compound & space group & system & functional & volumetric strain [%] \\
\hline
Ce2Ir3PdSi4 & P-4m2 & at 10 GPa & DFT-PBEsol & -5.022 \\
tetragonal InGaAsSb & P4/mmm, No. 123 & 1.5 GPa & DFT-r2SCAN & -2.132 \\
tetragonal HfZrTi$_{6}$Mn$_{4}$ & I4/mmm, No. 139 & 10 GPa & DFT-r2SCAN & -6.175 \\
tetragonal Rb$_{2}$O$_{8}$IBr & I-4m2, No. 119 & 5 GPa & DFT-HSE06 & -15.71 \\
tetragonal zinc phosphide & - & 20 GPa & DFT-r2SCAN & -16.46 \\
rhombohedral Fe$_{6}$Si & R-3m, No. 166 & 2.5 GPa & DFT-PBEsol & -1.077 \\
hexagonal zinc sulfide & P6$_{3}$mc, No. 186 & 10 GPa & DFT-r2SCAN & -9.652 \\
hexagonal AgCu$_{3}$Au$_{3}$In & P-6m2, No. 187 & 9 GPa & DFT-r2SCAN & -5.653 \\
rhombohedral platinum sesquisulfide & R-3m, No. 166 & 3 GPa & r2SCAN+D3(BJ) & -5.191 \\
SrTi2HfO6 & P4/mmm & at 4 GPa & DFT-r2SCAN & -1.935 \\
thortveitite-type Sc2Ge2O7 & C2/m & at 12 GPa & DFT-HSE06 & -6.964 \\
hexagonal Pt$_{2}$In & P6$_{3}$/mmc, No. 194 & 5 GPa & DFT-r2SCAN & -2.455 \\
tetragonal Cs$_{2}$BaSrTe$_{2}$F$_{2}$ & P4mm, No. 99 & 4.5 GPa & DFT-HSE06 & -12.60 \\
rhombohedral Na$_{2}$AgTlF$_{6}$ & R3, No. 146 & 7.5 GPa & DFT-HSE06 & -14.12 \\
hexagonal Ba$_{2}$AuCuAs$_{2}$ & P-6m2, No. 187 & 6 GPa & DFT-r2SCAN & -8.434 \\
hexagonal manganese & P6$_{3}$/mmc, No. 194 & 15 GPa & DFT-r2SCAN & -4.336 \\